First-principles data

GeSiN2O (#8), +1.5% uniaxial strain along [010] by HSE06@PBE => theoretical direct band gap 4.683 eV
TaVO5 (#11), on the lattice of TaNbO5 by PBEsol => theoretical direct band gap 1.350 eV